Simulation summary

Compound & System & Theory & Remark & Energy relative to the wurtzite phase [meV per formula unit] \\
\hline
Zn-Zr co-doped h-BN-like GaN (8.33% Zn, 8.33% Zr of cation sites), constrained to be planar & stress-free, one quasi-random Ga40Zn4Zr4N48 cell & PBEsol & not checked against measurements & 341.6 \\